First-principles data

At the PBEsol level, the (110) surface of Fe2Nb2O7 (space group C2/m) (10.0 Å film) shows a total magnetic moment per atom of 0.73 Bohr magnetons per atom.

According to PBEsol, the (110) surface plane of HfPdZn₂ (space group F4̄3m, No. 216) (slab thickness = 6.7 Å) has a near-Fermi-level density of states (DOS, window half-width ≈ 0.2 eV) of 0.692 states/eV per atom.

At the LDA level, the (100) surface of Al4Si (space group I4/m) (12.5 Å film) shows a workfunction of 4.31 eV.

According to TASK, ordered GaAs₀.₈₇₅Sb₀.₁₂₅ (space group Pm, No. 6) has a computed largest energy gap near the Fermi level of 1.021 eV and a computed E_LUMO − E_HOMO of 1.021 eV.